NiAlGa (space group Amm2) was studied in PBEsol, where its frequency of the lowest Γ-point optical mode (negative values denote imaginary frequencies) equals 86.74 cm^-1. LiY$_2$C$_3$O$_9$F (space group P$\bar{6}$m2) was studied in LDA, where its formation enthalpy equals -2.7 eV atom⁻¹. TaW$_5$Ti$_2$ (space group I4/mmm) was studied in HSE06, where its cell volume per atom equals 16 Å^3/atom. Zr$_2$CSn MAX phase was studied in SevenNet-0 (machine-learned potential) (remark: without LO-TO splitting), where its highest Γ-point phonon frequency equals 458 cm^-1. PtSbTe (space group Pmn21) was studied in PET-OMat-S (machine-learned potential), where its G$_{Hill}$ equals 22.37 GPa, its E$_{VRH}$ equals 61.96 GPa, its Voigt-Reuss-Hill Poisson ratio ν$_{VRH}$ equals 0.385, its longitudinal acoustic velocity (polycrystalline average) equals 3.522 km/s, its v$_t$ (polycrystal) equals 1.522 km/s and its Debye temperature (elastic) equals 174.0 K. Within LDA, La$_4$Pt$_3$O$_8$ (space group I4/mmm) is found to have a mean density of states in a window of roughly ±0.4 eV centred on E$_F$ of 0.166 states/eV per atom. Sr$_2$Ir$_2$GaSi (space group P4mm) was studied in r2SCAN, where its phonon-limited basal-plane resistivity at 300 K equals 36.87 μΩ·cm, its 300 K lattice-scattering resistivity along c equals 30.47 μΩ·cm, its λ$_{ep}$ equals 0.281 and its electron mean free path at 300 K equals 6.758 nm. indium disilicate (space group P2$_1$/c) was studied in DD-r²SCANH, where its theoretical bandgap equals 6.3 eV. Mg2CdI6 (space group C2/m) was studied in vdW-DF3-opt1 (remark: doubtful: it includes the strain energy of another functional's geometry), where its formation enthalpy equals -1.2 eV atom⁻¹. Within r2SCAN, La$_6$BiSe$_{12}$ (space group R$\bar{3}$) (remark: without LO-TO splitting) is found to have a highest Γ-point phonon frequency of 187 cm^-1. Within LDA, alpha-stannous oxide (remark: without LO-TO splitting) is found to have a highest Γ-point phonon frequency of 485 cm^-1. Within HSE06, Cs$_2$CrF$_5$ (space group P4/mmm) is found to have a formation enthalpy of -3.0 eV atom⁻¹.